Q: What does RPBE on r2SCAN geometries give for As replacing Si at a stacking fault with (110) fault plane in tungsten silicide in I4/mmm (one half-crystal displaced by 1/4[1-11] relative to the other) (remark: not checked against measurements)?
A: The E_seg at the site nearest the fault plane, negative for binding is 0.241 eV and the segregation energy at the lowest-energy site near the fault (negative = bound) is 0.029 eV.

Q: What does RPBE on r2SCAN geometries give for Fe substituting for Al at the (112) antiphase boundary in ruthenium monoaluminide in Pm-3m (1/2[11-1] translation, with the structure then moved off ideal parallel to the fault plane) (remark: not checked against measurements)?
A: The E_seg at the site nearest the fault plane, negative for binding is -0.212 eV.

Q: What does PBEsol on r2SCAN geometries give for the As vacancy at the intrinsic stacking fault on (111) in AlAs in F-43m (charge +1) (remark: not checked against measurements)?
A: The dopant segregation energy at the site closest to the fault plane, taken from the side of the polar fault with the lower dopant energy, negative values meaning segregation is favored is -0.007 eV.

Q: What does r2SCAN meta-GGA give for interstitial He atom at an intrinsic stacking fault (ISF) on (111) in boron nitride in F-43m (defect charge of 0) (remark: not checked against measurements)?
A: The segregation energy for the most stable site in the planar fault, with negative values meaning binding is -0.759 eV.

Task: estimate the PBEsol on r2SCAN geometries result for interstitial F atom at an intrinsic stacking fault (ISF) on (111) in elemental rhodium in Fm-3m (remark: not checked against measurements).
Answer: segregation energy for the most stable site in the planar fault, with negative values meaning binding -0.033 eV

Q: What does RPBE on r2SCAN geometries give for the N vacancy at the energy maximum along the 1/2[1-10] slip on (110) in titanium(III) nitride in Fm-3m (remark: not checked against measurements)?
A: The E_seg at the site nearest the fault plane, negative for binding is 0.110 eV and the segregation energy at the lowest-energy site near the fault (negative = bound) is 0.007 eV.

Task: estimate the RPBE on r2SCAN geometries result for Ru replacing Ag at the peak of the γ-surface path for a 1/6[11-2] displacement on (111) in metallic silver in Fm-3m (remark: not checked against measurements).
Answer: E_seg at the site nearest the fault plane, negative for binding 0.070 eV and segregation energy at the lowest-energy site near the fault (negative = bound) -0.001 eV

Task: estimate the r2SCAN meta-GGA result for Sb_N at the (11-20) prismatic stacking fault in aluminium nitride in P63mc (R = 1/2[1-101], q = 0) (remark: not checked against measurements).
Answer: E_seg at the site nearest the fault plane, negative for binding -1.489 eV